{"formula": "Ba2YWO6", "sg": "P42/m", "xc": "r²SCAN+U", "2p orbital population per O atom (occupied states)": 5.0, "occupied O 2p band centre relative to the VBM [eV]": -4.12}
{"formula": "Ti2InC", "sg": "R3m", "xc": "r2SCAN", "resistivity × MFP, worst axis [×10⁻¹⁶ Ω m²]": 113}
{"formula": "Ca2MgGa4Al3", "sg": "P-4m2", "xc": "r2SCAN", "resistivity × MFP, worst axis [×10⁻¹⁶ Ω m²]": 76.1}
{"formula": "Sr5Ca3Mn7TiO24", "sg": "Cm", "xc": "r²SCAN+U", "mh* (∥ b) [m_0]": 1.1, "hole mass along the a-axis [m_0]": 1.2}
{"formula": "C14H11CdClN4S", "sg": "P-1", "xc": "r²SCAN+rVV10", "average QTAIM charge of Cd [e]": 1.26, "average QTAIM charge of C [e]": 0.27, "average QTAIM charge of N [e]": -1.34, "average QTAIM charge of H [e]": 0.08, "average QTAIM charge of S [e]": 0.14, "average QTAIM charge of Cl [e]": -0.68}
{"formula": "Na2CaMgBi2", "sg": "Pmc21", "xc": "HSE06", "theoretical smallest direct band-gap energy Eg,dir [eV]": 0.57, "theoretical energy gap including spin-orbit interaction [eV]": 0.05, "theoretical direct band gap with SOC [eV]": 0.05}
{"formula": "Tutton salt Rb2Cu(SO4)2·6H2O", "xc": "r2SCAN", "separation of the two highest valence bands in the VBM spin channel [eV]": 0.00, "absolute energy difference between the majority- and minority-spin VBMs [eV]": 0.66}
{"formula": "Ta2V4C3P3", "sg": "C2/c", "xc": "r2SCAN", "ΔEf [eV atom⁻¹]": -0.79}